At the r2SCAN+rVV10 level, BiHf7Si7BO32 in Pmm2 shows a magnetization M of 0.00 μB per atom.